First-principles data

| compound | space group | theory | calculated band gap [eV] | lab value |
|---|---|---|---|---|
| CsRbIn2F6 | #216 | HSE | 3.75 | - |
| Rb4BaAs2 | #62 | r2SCAN+rVV10 | 0.30 | - |
| Pb(OH)2 | #33 | HSE | 3.70 | - |
| Cu2GeSe3 | #143 | GGA-PBE | 0.00 | Cu2GeSe3 (Imm2): band gap = 0.8 eV |
| FeCl3 | #167 | r2SCANh | 2.33 | - |
| CuZn2GaSe4 | #31 | HSE | 1.88 | - |
| Fe4GeN5 | I-4 | r²SCAN | 0.09 | - |
| Ti3Ta2N6 | C2/m | r²SCAN | 0.00 | - |